orthorhombic La₂InSi₂ (#55), r²SCAN geometry, c < a < b setting | HSE06 + Boltzmann transport with a constant mean free path (remark: the same calculation in r2SCAN missed its lab check; so anisotropic that a polycrystal's value can lie far from the mean) | apparent carrier density 1/(e·abs(⟨R_H⟩)) at 295 K: 0.569 ×10²² cm⁻³ | Hall mobility per nm of mean free path at 295 K: 3.35 cm2/V·s
La3ZrSb5 (P63/mcm), r2SCAN structure | PBEsol + Boltzmann transport with a constant mean free path (remark: the same calculation in r2SCAN missed its lab check; without dispersion, so weakly bound layers or chains may lie too far apart; may not be converged; so anisotropic that a polycrystal's value can lie far from the mean) | apparent carrier density 1/(e·abs(⟨R_H⟩)) at 295 K: 1.31 ×10²² cm⁻³ | Hall mobility per nm of mean free path at 295 K: 1.38 cm2/V·s
cubic NaPd₃O₄ (#223), cell and coordinates from the r²SCAN meta-GGA | r²SCAN+SOC + Boltzmann transport with a constant mean free path (remark: the same calculation in r2SCAN missed its lab check) | apparent carrier density 1/(e·abs(⟨R_H⟩)) at 295 K: 9.02 ×10²² cm⁻³ | Hall mobility per nm of mean free path at 295 K: 0.319 cm2/V·s
luberoite (Pt₅Se₄), structure optimized with r2SCAN, axes chosen so that c > a > b | r²SCAN + Boltzmann transport with a constant mean free path (remark: this method missed its lab check; the bands' parts of the mean Hall coefficient nearly cancel, so unequal scattering could change even its sign) | apparent carrier density 1/(e·abs(⟨R_H⟩)) at 295 K: 2.34 ×10²² cm⁻³ | Hall mobility per nm of mean free path at 295 K: 1.12 cm2/V·s
orthorhombic BaRu₃Sn₆ (#63), r²SCAN geometry, c < a < b setting | HSE06 + Boltzmann transport with a constant mean free path (remark: the same calculation in r2SCAN missed its lab check; so anisotropic that a polycrystal's value can lie far from the mean) | apparent carrier density 1/(e·abs(⟨R_H⟩)) at 295 K: 0.606 ×10²² cm⁻³ | Hall mobility per nm of mean free path at 295 K: 2.74 cm2/V·s
Li13Sn5 (P-3m1), r2SCAN structure | r²SCAN + Boltzmann transport with a constant mean free path (remark: this method missed its lab check; so anisotropic that a polycrystal's value can lie far from the mean) | apparent carrier density 1/(e·abs(⟨R_H⟩)) at 295 K: 1.52 ×10²² cm⁻³ | Hall mobility per nm of mean free path at 295 K: 1.61 cm2/V·s
L12 PdCu₃, cell and coordinates from the r²SCAN meta-GGA | r²SCAN + Boltzmann transport with a constant mean free path (remark: this method missed its lab check) | apparent carrier density 1/(e·abs(⟨R_H⟩)) at 295 K: 14.3 ×10²² cm⁻³ | Hall mobility per nm of mean free path at 295 K: 0.541 cm2/V·s
SrPdTl2 (Cmcm), r2SCAN structure, axes a < c < b | HSE06 + Boltzmann transport with a constant mean free path (remark: the same calculation in r2SCAN missed its lab check) | apparent carrier density 1/(e·abs(⟨R_H⟩)) at 295 K: 4.95 ×10²² cm⁻³ | Hall mobility per nm of mean free path at 295 K: 0.789 cm2/V·s
orthorhombic molybdenum hemicarbide, r2SCAN-relaxed structure, a < c < b | PBEsol + Boltzmann transport with a constant mean free path (remark: the same calculation in r2SCAN missed its lab check) | apparent carrier density 1/(e·abs(⟨R_H⟩)) at 295 K: 5.97 ×10²² cm⁻³ | Hall mobility per nm of mean free path at 295 K: 0.990 cm2/V·s
tetragonal HfNi₂Si₂ (#139), cell and coordinates from the r²SCAN meta-GGA | LAK + Boltzmann transport with a constant mean free path (remark: the same calculation in r2SCAN missed its lab check) | apparent carrier density 1/(e·abs(⟨R_H⟩)) at 295 K: 8.33 ×10²² cm⁻³ | Hall mobility per nm of mean free path at 295 K: 0.760 cm2/V·s
LuPdAl (P-62m), r2SCAN structure | HSE06 + Boltzmann transport with a constant mean free path (remark: the same calculation in r2SCAN missed its lab check; so anisotropic that a polycrystal's value can lie far from the mean) | apparent carrier density 1/(e·abs(⟨R_H⟩)) at 295 K: 9.29 ×10²² cm⁻³ | Hall mobility per nm of mean free path at 295 K: 0.546 cm2/V·s
orthorhombic TaNiGe (#62), structure optimized with r2SCAN, axes chosen so that c > a > b | PBEsol + Boltzmann transport with a constant mean free path (remark: the same calculation in r2SCAN missed its lab check) | apparent carrier density 1/(e·abs(⟨R_H⟩)) at 295 K: 2.63 ×10²² cm⁻³ | Hall mobility per nm of mean free path at 295 K: 1.25 cm2/V·s
orthorhombic Sc₆Pb₅ (#72), r²SCAN geometry, c < a < b setting | r²SCAN+SOC + Boltzmann transport with a constant mean free path (remark: the same calculation in r2SCAN missed its lab check) | apparent carrier density 1/(e·abs(⟨R_H⟩)) at 295 K: 1.17 ×10²² cm⁻³ | Hall mobility per nm of mean free path at 295 K: 0.836 cm2/V·s
Cu7Cd4As (Pnnm), r2SCAN structure, axes c < a < b | r²SCAN+SOC + Boltzmann transport with a constant mean free path (remark: the same calculation in r2SCAN missed its lab check) | apparent carrier density 1/(e·abs(⟨R_H⟩)) at 295 K: 13.0 ×10²² cm⁻³ | Hall mobility per nm of mean free path at 295 K: 0.277 cm2/V·s
tetragonal Nb₂OsB₂ (#128), cell and coordinates from the r²SCAN meta-GGA | LAK + Boltzmann transport with a constant mean free path (remark: the same calculation in r2SCAN missed its lab check) | apparent carrier density 1/(e·abs(⟨R_H⟩)) at 295 K: 5.25 ×10²² cm⁻³ | Hall mobility per nm of mean free path at 295 K: 0.650 cm2/V·s
CsCl-type LuPd (Pm-3m), r2SCAN structure | r²SCAN + Boltzmann transport with a constant mean free path (remark: this method missed its lab check) | apparent carrier density 1/(e·abs(⟨R_H⟩)) at 295 K: 8.45 ×10²² cm⁻³ | Hall mobility per nm of mean free path at 295 K: 0.878 cm2/V·s
orthorhombic Hf₃As₂ (#62), r2SCAN-relaxed structure, b < c < a | HSE06 + Boltzmann transport with a constant mean free path (remark: the same calculation in r2SCAN missed its lab check) | apparent carrier density 1/(e·abs(⟨R_H⟩)) at 295 K: 0.556 ×10²² cm⁻³ | Hall mobility per nm of mean free path at 295 K: 3.34 cm2/V·s
orthorhombic Mo₂BC (molybdenum boron carbide) (#63), r²SCAN geometry, c < a < b setting | PBEsol + Boltzmann transport with a constant mean free path (remark: the same calculation in r2SCAN missed its lab check; the lattice has imaginary phonons at 295 K in one or more functionals; so anisotropic that a polycrystal's value can lie far from the mean) | apparent carrier density 1/(e·abs(⟨R_H⟩)) at 295 K: 3.16 ×10²² cm⁻³ | Hall mobility per nm of mean free path at 295 K: 1.76 cm2/V·s
cubic Ta (tantalum metal) (#229), cell and coordinates from the r²SCAN meta-GGA | HSE06 + Boltzmann transport with a constant mean free path (remark: the same calculation in r2SCAN missed its lab check) | apparent carrier density 1/(e·abs(⟨R_H⟩)) at 295 K: 6.58 ×10²² cm⁻³ | Hall mobility per nm of mean free path at 295 K: 2.12 cm2/V·s
CsCl-type ZrOs, cell and coordinates from the r²SCAN meta-GGA | LAK + Boltzmann transport with a constant mean free path (remark: the same calculation in r2SCAN missed its lab check) | apparent carrier density 1/(e·abs(⟨R_H⟩)) at 295 K: 1.55 ×10²² cm⁻³ | Hall mobility per nm of mean free path at 295 K: 1.79 cm2/V·s
cubic Na₂CdPb (#216), cell and coordinates from the r²SCAN meta-GGA | HSE06 + Boltzmann transport with a constant mean free path (remark: the same calculation in r2SCAN missed its lab check) | apparent carrier density 1/(e·abs(⟨R_H⟩)) at 295 K: 0.266 ×10²² cm⁻³ | Hall mobility per nm of mean free path at 295 K: 3.88 cm2/V·s
orthorhombic Y₂B₃C₂ (#65), r2SCAN-relaxed structure, a < c < b | PBEsol + Boltzmann transport with a constant mean free path (remark: the same calculation in r2SCAN missed its lab check) | apparent carrier density 1/(e·abs(⟨R_H⟩)) at 295 K: 10.4 ×10²² cm⁻³ | Hall mobility per nm of mean free path at 295 K: 0.457 cm2/V·s
NaMo6Se8 (R-3), r2SCAN structure | r²SCAN+SOC + Boltzmann transport with a constant mean free path (remark: the same calculation in r2SCAN missed its lab check) | apparent carrier density 1/(e·abs(⟨R_H⟩)) at 295 K: 0.492 ×10²² cm⁻³ | Hall mobility per nm of mean free path at 295 K: 2.59 cm2/V·s
rhombohedral In₃Te₄ (#166), cell and coordinates from the r²SCAN meta-GGA | HSE06 + Boltzmann transport with a constant mean free path (remark: the same calculation in r2SCAN missed its lab check; without dispersion, so weakly bound layers or chains may lie too far apart; so anisotropic that a polycrystal's value can lie far from the mean) | apparent carrier density 1/(e·abs(⟨R_H⟩)) at 295 K: 0.225 ×10²² cm⁻³ | Hall mobility per nm of mean free path at 295 K: 6.44 cm2/V·s
orthorhombic CaGa (#63), r2SCAN-relaxed structure, a < c < b | PBEsol + Boltzmann transport with a constant mean free path (remark: the same calculation in r2SCAN missed its lab check; the lattice has imaginary phonons at 295 K in one or more functionals; so anisotropic that a polycrystal's value can lie far from the mean) | apparent carrier density 1/(e·abs(⟨R_H⟩)) at 295 K: 2.83 ×10²² cm⁻³ | Hall mobility per nm of mean free path at 295 K: 1.26 cm2/V·s
orthorhombic La₃Pd₄Si₄ (#71), r²SCAN geometry, a < b < c setting | HSE06 + Boltzmann transport with a constant mean free path (remark: the same calculation in r2SCAN missed its lab check; so anisotropic that a polycrystal's value can lie far from the mean) | apparent carrier density 1/(e·abs(⟨R_H⟩)) at 295 K: 4.78 ×10²² cm⁻³ | Hall mobility per nm of mean free path at 295 K: 0.769 cm2/V·s
tetragonal Ta₄N₅ (#87), cell and coordinates from the r²SCAN meta-GGA | PBEsol + Boltzmann transport with a constant mean free path (remark: the same calculation in r2SCAN missed its lab check; so anisotropic that a polycrystal's value can lie far from the mean) | apparent carrier density 1/(e·abs(⟨R_H⟩)) at 295 K: 1.15 ×10²² cm⁻³
hexagonal SrPtSb (#187), cell and coordinates from the r²SCAN meta-GGA | r²SCAN+SOC + Boltzmann transport with a constant mean free path (remark: the same calculation in r2SCAN missed its lab check; without dispersion, so weakly bound layers or chains may lie too far apart; so anisotropic that a polycrystal's value can lie far from the mean) | apparent carrier density 1/(e·abs(⟨R_H⟩)) at 295 K: 1.66 ×10²² cm⁻³ | Hall mobility per nm of mean free path at 295 K: 2.31 cm2/V·s
hexagonal Y₅Si₃ (#193), cell and coordinates from the r²SCAN meta-GGA | r²SCAN + Boltzmann transport with a constant mean free path (remark: this method missed its lab check) | apparent carrier density 1/(e·abs(⟨R_H⟩)) at 295 K: 0.391 ×10²² cm⁻³ | Hall mobility per nm of mean free path at 295 K: 3.84 cm2/V·s
tetragonal Hf₂PdH₂ (#139), cell and coordinates from the r²SCAN meta-GGA | r²SCAN + Boltzmann transport with a constant mean free path (remark: this method missed its lab check) | apparent carrier density 1/(e·abs(⟨R_H⟩)) at 295 K: 6.89 ×10²² cm⁻³ | Hall mobility per nm of mean free path at 295 K: 1.07 cm2/V·s
trigonal Ta₂N (tantalum heminitride) (#164), cell and coordinates from the r²SCAN meta-GGA | HSE06 + Boltzmann transport with a constant mean free path (remark: the same calculation in r2SCAN missed its lab check) | apparent carrier density 1/(e·abs(⟨R_H⟩)) at 295 K: 8.86 ×10²² cm⁻³ | Hall mobility per nm of mean free path at 295 K: 0.705 cm2/V·s
cubic PdGa (#198), cell and coordinates from the r²SCAN meta-GGA | r²SCAN+SOC + Boltzmann transport with a constant mean free path (remark: the same calculation in r2SCAN missed its lab check) | apparent carrier density 1/(e·abs(⟨R_H⟩)) at 295 K: 1.02 ×10²² cm⁻³ | Hall mobility per nm of mean free path at 295 K: 3.76 cm2/V·s